DFT results

At the ωB97M-V//ωB97X-D3(BJ) level, gaseous Si(nBu)Cl2 (name: butyldichlorosilicon) shows an EA_adiab of 2.33 eV. At the PBE0-D3(BJ)//ωB97X-D3(BJ) level, gaseous ZnH(OEt) (name: ethoxohydridozinc) (remark: not checked against measurements; the ion is at best metastable) shows an EA_adiab of 0.00 eV and an anion vertical electron detachment energy (VEDE) of 0.88 eV. According to CCSD(T)//ωB97X-D3(BJ), gaseous GaCl(NH3) (name: amminechlorogallium) (remark: not checked against measurements; the ion is at best metastable; a dipole-bound anion wouldn't show in this basis) has an EA_ad (anion is a loosely bound fragment complex) of 0.02 eV. According to PBE0-D3(BJ)//ωB97X-D3(BJ), gaseous CH2Cl (name: chloromethyl radical) (remark: this method's mean absolute error is over its lab check's limit) has an EA_adiab of 0.48 eV. At the ωB97M-V//ωB97X-D3(BJ) level, gaseous HfCl3(PH3) (name: trichloro(phosphine)hafnium) (remark: not checked against measurements; a ground state's spin is unsure) shows an EA_adiab of 1.04 eV. According to ωB97M-V//ωB97X-D3(BJ), gaseous GaHPh (name: hydrido(phenyl)gallium) (remark: not checked against measurements) has an EA_adiab of 1.37 eV. At the B2GP-PLYP-D3(BJ)//ωB97X-D3(BJ) level, gaseous ZrF4(OMe2) (name: (dimethyl ether)tetrafluorozirconium) (remark: not checked against measurements; the ion is at best metastable; a dipole-bound anion wouldn't show in this basis) shows an EA_adiab of -0.14 eV. At the ωB97M-V//ωB97X-D3(BJ) level, gaseous ZnMe(NH3) (name: ammine(methyl)zinc) (remark: not checked against measurements) shows an EA_ad (anion is a loosely bound fragment complex) of 0.78 eV. At the PBE0-D3(BJ)//ωB97X-D3(BJ) level, gaseous B(CH2Ph)Cl2 (name: (benzyl)dichloroborane) (remark: not checked against measurements) shows an EA_adiab of 0.40 eV and an anion vertical electron detachment energy (VEDE) of 1.38 eV. At the ωB97M-V//ωB97X-D3(BJ) level, gaseous Ge(NEtMe) (name: (ethylmethylamido)germanium) (remark: not checked against measurements; a ground state's spin is unsure) shows an EA_adiab of 0.27 eV. At the ωB97M-V//ωB97X-D3(BJ) level, gaseous Fe(CO)2(SMe2) (name: dicarbonyl(dimethyl sulfide)iron) (remark: not checked against measurements; a ground state's spin is unsure; spin-contaminated) shows an EA_adiab of 0.58 eV. At the CCSD(T)//ωB97X-D3(BJ) level, gaseous Si(tBu)F2 (name: (tert-butyl)difluorosilicon) shows an EA_adiab of 1.76 eV. According to PBE0-D3(BJ)//ωB97X-D3(BJ), gaseous c-C5F10 (name: decafluorocyclopentane) (remark: this method's mean absolute error is over its lab check's limit) has an EA_adiab of 0.81 eV. According to ωB97M-V//ωB97X-D3(BJ), gaseous CS2 (name: carbon disulfide) (remark: not checked against measurements) has an EA_adiab of 0.43 eV and an anion vertical electron detachment energy (VEDE) of 1.31 eV. According to CCSD(T)//ωB97X-D3(BJ), gaseous AlMe2(OMe) (name: methoxodimethylaluminium) (remark: not checked against measurements; the ion is at best metastable) has an EA_adiab of -0.06 eV and an anion vertical electron detachment energy (VEDE) of 0.71 eV. According to CCSD(T)//ωB97X-D3(BJ), gaseous AlH3(OMe2) (name: (dimethyl ether)trihydridoaluminium) (remark: not checked against measurements; the ion is at best metastable; a dipole-bound anion wouldn't show in this basis) has an EA_ad (anion is a loosely bound fragment complex) of -0.43 eV. At the r2SCAN-D4//ωB97X-D3(BJ) level, gaseous Hf(NEtMe)2 (name: bis(ethylmethylamido)hafnium) (remark: not checked against measurements; more diffuse functions might bind the anion more) shows an EA_adiab of 0.36 eV and an anion vertical electron detachment energy (VEDE) of 0.30 eV. According to PBE0-D3(BJ)//ωB97X-D3(BJ), gaseous IrCp(C4H6) (name: (butadiene)(cyclopentadienyl)iridium) (remark: not checked against measurements; the ion is at best metastable) has an adiabatic electron affinity including structural rearrangement of the anion of -0.73 eV and a vertical detachment energy of the isomerized anion of 1.34 eV. At the CCSD(T)//ωB97X-D3(BJ) level, gaseous BiH3 (name: bismuth trihydride) (remark: not checked against measurements; the ion is at best metastable) shows an EA_adiab of -0.36 eV and an anion vertical electron detachment energy (VEDE) of 0.58 eV. According to ωB97M-V//ωB97X-D3(BJ), gaseous C4H3N2 (SMILES [c]1cncnc1) (remark: not checked against measurements) has an EA_adiab of 1.88 eV. At the ωB97M-V//ωB97X-D3(BJ) level, gaseous SiF3(NMe3) (name: trifluoro(trimethylamine)silicon) (remark: not checked against measurements) shows an EA_ad (anion is a loosely bound fragment complex) of 2.04 eV. At the ωB97M-V//ωB97X-D3(BJ) level, gaseous RuI(CO)2 (name: dicarbonyliodoruthenium) (remark: not checked against measurements; unsure, as CCSD(T) disagrees) shows an EA_adiab of 2.60 eV. According to ωB97M-V//ωB97X-D3(BJ), gaseous Ti(SH)4 (name: tetrakis(sulfanyl)titanium) (remark: not checked against measurements; unsure, as CCSD(T) disagrees) has an EA_adiab of 2.70 eV and an anion vertical electron detachment energy (VEDE) of 3.09 eV. At the PBE0-D3(BJ)//ωB97X-D3(BJ) level, gaseous GeMe3(O2CH) (name: (formato)trimethylgermane) (remark: not checked against measurements; the ion is at best metastable) shows an EA_ad (anion is a loosely bound fragment complex) of -0.52 eV and a VDE (anion optimizes to a loose complex of fragments) of 3.02 eV. At the ωB97M-V//ωB97X-D3(BJ) level, gaseous SiH(NCMe) (name: (acetonitrile)hydridosilicon) (remark: not checked against measurements) shows an EA_adiab of 1.15 eV. At the ωB97M-V//ωB97X-D3(BJ) level, gaseous WOI (name: iodooxotungsten) (remark: not checked against measurements; a ground state's spin is unsure) shows an EA_adiab of 2.01 eV. At the B2GP-PLYP-D3(BJ)//ωB97X-D3(BJ) level, gaseous FeF(CO)4 (name: tetracarbonylfluoroiron) (remark: not checked against measurements; the double hybrid and the other functionals disagree) shows an EA_adiab of 3.54 eV and an anion vertical electron detachment energy (VEDE) of 4.33 eV. At the ωB97M-V//ωB97X-D3(BJ) level, gaseous LuI (name: lutetium monoiodide) (remark: not checked against measurements; includes a large, rough spin-orbit shift; more diffuse functions might bind the anion more) shows an EA_adiab of 0.30 eV. At the B2GP-PLYP-D3(BJ)//ωB97X-D3(BJ) level, gaseous Hf(EtCp)(NMe2)2 (name: bis(dimethylamido)(ethylcyclopentadienyl)hafnium) (remark: not checked against measurements; more diffuse functions might bind the anion more) shows an EA_adiab of 0.19 eV and an anion vertical electron detachment energy (VEDE) of 0.26 eV. At the ωB97M-V//ωB97X-D3(BJ) level, gaseous MoCl2(NEtMe) (name: dichloro(ethylmethylamido)molybdenum) (remark: not checked against measurements) shows an EA_adiab of 1.35 eV. According to ωB97M-V//ωB97X-D3(BJ), gaseous NiS (name: nickel monosulfide) (remark: not checked against measurements; a ground state's spin is unsure) has an EA_adiab of 1.88 eV. At the ωB97M-V//ωB97X-D3(BJ) level, gaseous CHFC (remark: not checked against measurements) shows an EA_adiab of 1.69 eV.